Calculated properties

With DD-RSH-CAM, we obtain for Fe on Al's site in GaAl7N8 (Cm) (an ordered alloy, on the 2a site with 4 N neighbours at a mean 1.90 Å) (remark: this method missed its lab check on levels) a zero-phonon line (ZPL) for hole capture at q = -1 of 4.08 eV, a relaxation energy for hole capture in charge state -1 of 0.79 eV, a ⟨ħω⟩ (h⁺ capture, initial q = -1) of 85 meV, a lower bound on the Huang–Rhys factor S for hole capture in charge state -1 of 9.3, a classical NMP hole-capture barrier (initial charge state -1) of 3.42 eV and a free-to-bound emission peak (radiative hole capture, initial q = -1) of 3.29 eV. With HSE, we obtain for Hf on Al's site in AlSb (F-43m) (remark: this method missed its lab check on levels) a zero-phonon line (ZPL) for hole capture at q = 0 of 1.06 eV, a relaxation energy for hole capture in charge state 0 of 0.09 eV, a free-to-bound emission peak (radiative hole capture, initial q = 0) of 0.97 eV and a PL band width W(300 K) for hole capture by the 0 state of 0.16 eV. With DD-RSH-CAM, we obtain for Fe_Si in beta-silicon nitride (P6₃/m) (remark: this method missed its lab check on levels) a zero-phonon line (ZPL) for hole capture at q = -2 of 4.66 eV, a relaxation energy for hole capture in charge state -2 of 0.70 eV, a ⟨ħω⟩ (h⁺ capture, initial q = -2) of 113 meV, a lower bound on the Huang–Rhys factor S for hole capture in charge state -2 of 6.2, a classical NMP hole-capture barrier (initial charge state -2) of 5.57 eV and a free-to-bound emission peak (radiative hole capture, initial q = -2) of 3.95 eV. Calculations on Ti_Be in wurtzite beryllium oxide with HSE (remark: this method missed its lab check on levels) yield a zero-phonon line (ZPL) for hole capture at q = 0 of 5.41 eV, a relaxation energy for hole capture in charge state 0 of 1.16 eV, a ⟨ħω⟩ (h⁺ capture, initial q = 0) of 105 meV, a lower bound on the Huang–Rhys factor S for hole capture in charge state 0 of 11.0, a classical NMP hole-capture barrier (initial charge state 0) of 3.89 eV and a free-to-bound emission peak (radiative hole capture, initial q = 0) of 4.25 eV. With HSE, we obtain for Ag_Y in cubic yttria (Ia-3) (site 8a, first coordination shell 6 × O, average site–O distance 2.28 Å) an E_ZPL (electron capture, initial charge -1) of 3.27 eV, a lattice reorganization energy λ (e⁻ capture, initial q = -1) of 1.28 eV, a mean phonon energy ħω for electron capture at q = -1 of 54 meV, a lower bound on the HR factor for electron capture at charge -1 of 23.7, a classical barrier for nonradiative electron capture in the -1 charge state of 0.78 eV and an Eem (radiative e⁻ capture, initial charge -1) of 1.99 eV. Calculations on Ag on Zn's site in wurtzite ZnO (P63mc) with HSE yield an E_ZPL (electron capture, initial charge 0) of 1.42 eV, a lattice reorganization energy λ (e⁻ capture, initial q = 0) of 0.80 eV, a mean phonon energy ħω for electron capture at q = 0 of 61 meV, a lower bound on the HR factor for electron capture at charge 0 of 13.0, a classical barrier for nonradiative electron capture in the 0 charge state of 0.12 eV and an Eem (radiative e⁻ capture, initial charge 0) of 0.63 eV. With DD-RSH-CAM, we obtain for interstitial Mo in h-BN (P63/mmc) (remark: a lower state may be missing; this method missed its lab check on levels) a zero-phonon line (ZPL) for hole capture at q = 0 of 3.51 eV, a relaxation energy for hole capture in charge state 0 of 0.31 eV, a ⟨ħω⟩ (h⁺ capture, initial q = 0) of 139 meV, a lower bound on the Huang–Rhys factor S for hole capture in charge state 0 of 2.2, a classical NMP hole-capture barrier (initial charge state 0) of 8.23 eV and a free-to-bound emission peak (radiative hole capture, initial q = 0) of 3.20 eV. With HSE, we obtain for Sb_Al in ordered In₀.₁₂₅Al₀.₈₇₅N (Cm) (ordered-alloy cell, site 2a, N coordination number 4, mean interatomic distance to these N atoms 1.91 Å) (remark: a charge may not be stable) a zero-phonon line (ZPL) for hole capture at q = +1 of 2.76 eV, a relaxation energy for hole capture in charge state +1 of 1.08 eV, a ⟨ħω⟩ (h⁺ capture, initial q = +1) of 71 meV, a lower bound on the Huang–Rhys factor S for hole capture in charge state +1 of 15.2, a classical NMP hole-capture barrier (initial charge state +1) of 0.65 eV and a free-to-bound emission peak (radiative hole capture, initial q = +1) of 1.67 eV. With r²SCAN with HSE06 band edges, we obtain for Cu on Ta's site in Ta3N5 (Cmcm) (on the 8f site with 6 N neighbours at a mean 2.09 Å) (remark: this method missed its lab check on levels) a zero-phonon line (ZPL) for hole capture at q = +1 of 1.16 eV, a relaxation energy for hole capture in charge state +1 of 0.46 eV, a ⟨ħω⟩ (h⁺ capture, initial q = +1) of 97 meV, a lower bound on the Huang–Rhys factor S for hole capture in charge state +1 of 4.7, a classical NMP hole-capture barrier (initial charge state +1) of 0.26 eV and a PL band width W(300 K) for hole capture by the +1 state of 0.51 eV. Calculations on Znᵢ in magnesium oxide (Fm-3m) with HSE (remark: a lower state may be missing; a charge may not be stable; this method missed its lab check on levels) yield a zero-phonon line (ZPL) for hole capture at q = +1 of 5.07 eV, a relaxation energy for hole capture in charge state +1 of 1.86 eV, a ⟨ħω⟩ (h⁺ capture, initial q = +1) of 57 meV, a classical NMP hole-capture barrier (initial charge state +1) of 1.38 eV, a free-to-bound emission peak (radiative hole capture, initial q = +1) of 3.21 eV and a PL band width W(300 K) for hole capture by the +1 state of 0.86 eV. Calculations on Y on Hf's site in HfSiO4 (I41/amd) with r²SCAN with HSE06 band edges + a polaron self-interaction correction (remark: this method missed its lab check on levels) yield an E_ZPL (electron capture, initial charge 0) of 6.38 eV, a lattice reorganization energy λ (e⁻ capture, initial q = 0) of 1.09 eV, a mean phonon energy ħω for electron capture at q = 0 of 75 meV, a lower bound on the HR factor for electron capture at charge 0 of 14.6, a classical barrier for nonradiative electron capture in the 0 charge state of 6.42 eV and a photoluminescence linewidth at 300 K for recombination of a conduction-band electron with the defect in charge state 0 of 0.71 eV. Calculations on Cr on In's site in In3AlAs4 (P-43m) (an ordered alloy) with r²SCAN+rVV10 with HSE06 band edges (remark: this method missed its lab check on levels) yield an E_ZPL (electron capture, initial charge +1) of 0.75 eV. With HSE, we obtain for Ga_W in tungstenite (tungsten disulfide) (P6₃/mmc) (remark: a lower state may be missing; not checked against measurements) an E_ZPL (electron capture, initial charge 0) of 1.14 eV, a lattice reorganization energy λ (e⁻ capture, initial q = 0) of 0.07 eV, an Eem (radiative e⁻ capture, initial charge 0) of 1.07 eV and a photoluminescence linewidth at 300 K for recombination of a conduction-band electron with the defect in charge state 0 of 0.14 eV. Calculations on Pd_C in carbon (Fd-3m) with r²SCAN with HSE06 band edges yield an E_ZPL (electron capture, initial charge +1) of 2.83 eV, a lattice reorganization energy λ (e⁻ capture, initial q = +1) of 0.31 eV, a mean phonon energy ħω for electron capture at q = +1 of 91 meV, a lower bound on the HR factor for electron capture at charge +1 of 3.5, a classical barrier for nonradiative electron capture in the +1 charge state of 5.03 eV and a photoluminescence linewidth at 300 K for recombination of a conduction-band electron with the defect in charge state +1 of 0.41 eV. Calculations on Cᵢ in tungsten(VI) oxide (P2₁/c) with DD-RSH-CAM (remark: a lower state may be missing; this method missed its lab check on levels) yield a zero-phonon line (ZPL) for hole capture at q = +3 of 2.91 eV, a relaxation energy for hole capture in charge state +3 of 0.55 eV, a ⟨ħω⟩ (h⁺ capture, initial q = +3) of 90 meV, a classical NMP hole-capture barrier (initial charge state +3) of 2.55 eV, a free-to-bound emission peak (radiative hole capture, initial q = +3) of 2.36 eV and a PL band width W(300 K) for hole capture by the +3 state of 0.54 eV. With r²SCAN with HSE06 band edges, we obtain for Ba_Ge in diamond-cubic germanium (remark: an unsure finite-size correction; not converged with the cell's size; a charge may not be stable; this method missed its lab check on levels) an E_ZPL (electron capture, initial charge 0) of 0.40 eV. Calculations on Ir_Si in zinc-blende Ge₀.₅Si₀.₅ with r²SCAN with HSE06 band edges yield an E_ZPL (electron capture, initial charge +1) of 0.63 eV. With r²SCAN with HSE06 band edges, we obtain for bismuth replacing aluminum in α-Al<sub>2</sub>O<sub>3</sub> an E_ZPL (electron capture, initial charge +1) of 5.23 eV, a lattice reorganization energy λ (e⁻ capture, initial q = +1) of 1.15 eV, a mean phonon energy ħω for electron capture at q = +1 of 94 meV, a lower bound on the HR factor for electron capture at charge +1 of 12.2, a classical barrier for nonradiative electron capture in the +1 charge state of 3.64 eV and a photoluminescence linewidth at 300 K for recombination of a conduction-band electron with the defect in charge state +1 of 0.79 eV. Calculations on P_Zn in zinc telluride (F-43m) with DD-RSH-CAM yield an E_ZPL (electron capture, initial charge +1) of 1.48 eV, a lattice reorganization energy λ (e⁻ capture, initial q = +1) of 0.87 eV, a mean phonon energy ħω for electron capture at q = +1 of 22 meV, a lower bound on the HR factor for electron capture at charge +1 of 39.9, a classical barrier for nonradiative electron capture in the +1 charge state of 0.11 eV and an Eem (radiative e⁻ capture, initial charge +1) of 0.61 eV. Calculations on S on O's site in HfZrO4 (Cmmm) (on the 4j site with 2 Hf + 1 Zr neighbours at a mean 2.10 Å) with r²SCAN with HSE06 band edges (remark: an unsure finite-size correction) yield an E_ZPL (electron capture, initial charge +6) of 3.24 eV, a lattice reorganization energy λ (e⁻ capture, initial q = +6) of 2.74 eV, a mean phonon energy ħω for electron capture at q = +6 of 31 meV, a lower bound on the HR factor for electron capture at charge +6 of 88.5 and a classical barrier for nonradiative electron capture in the +6 charge state of 0.02 eV. Calculations on Ru_Sc in ordered Sc₀.₁₂₅Al₀.₈₇₅N (Cm) (ordered alloy) with DD-RSH-CAM yield a zero-phonon line (ZPL) for hole capture at q = 0 of 3.50 eV, a relaxation energy for hole capture in charge state 0 of 0.79 eV, a ⟨ħω⟩ (h⁺ capture, initial q = 0) of 83 meV, a lower bound on the Huang–Rhys factor S for hole capture in charge state 0 of 9.5, a classical NMP hole-capture barrier (initial charge state 0) of 2.33 eV and a free-to-bound emission peak (radiative hole capture, initial q = 0) of 2.71 eV. With HSE, we obtain for Sr_Al in zinc-blende aluminum arsenide (remark: not checked against measurements) an E_ZPL (electron capture, initial charge 0) of 1.29 eV, a lattice reorganization energy λ (e⁻ capture, initial q = 0) of 0.36 eV, a mean phonon energy ħω for electron capture at q = 0 of 28 meV, a classical barrier for nonradiative electron capture in the 0 charge state of 0.59 eV, an Eem (radiative e⁻ capture, initial charge 0) of 0.93 eV and a photoluminescence linewidth at 300 K for recombination of a conduction-band electron with the defect in charge state 0 of 0.34 eV. Calculations on Mg_Sn in rutile tin dioxide with HSE yield an E_ZPL (electron capture, initial charge -1) of 1.61 eV, a lattice reorganization energy λ (e⁻ capture, initial q = -1) of 1.29 eV, a mean phonon energy ħω for electron capture at q = -1 of 50 meV, a lower bound on the HR factor for electron capture at charge -1 of 25.9 and a classical barrier for nonradiative electron capture in the -1 charge state of 0.02 eV. Calculations on Cd on Hf's site in HfO2 (Pca21) with r²SCAN with HSE06 band edges + a polaron self-interaction correction (remark: a charge may not be stable) yield an E_ZPL (electron capture, initial charge -1) of 4.92 eV, a lattice reorganization energy λ (e⁻ capture, initial q = -1) of 1.06 eV, a mean phonon energy ħω for electron capture at q = -1 of 51 meV, a lower bound on the HR factor for electron capture at charge -1 of 20.6, a classical barrier for nonradiative electron capture in the -1 charge state of 3.54 eV and a photoluminescence linewidth at 300 K for recombination of a conduction-band electron with the defect in charge state -1 of 0.63 eV.